DFT results

According to HSE06, a neutral gold-on-rhodium antisite defect in AuRh₂La₂ [Cmmm] (periodic cell with 25 atoms) has a density of states within about 0.4 eV of the Fermi level of 0.520 states/eV per atom.
At the HSE06+D3 level, a sheet of SnSe₅ [C2/m] (2-layer-thick film) shows an ionization energy of 6.1 eV.